Q: What does SCAN+rVV10 give for Ba₅Mg₆ (space group P6̄m2, no. 187)?
A: The DOS within ~0.4 eV of EF is 0.988 states/eV per atom.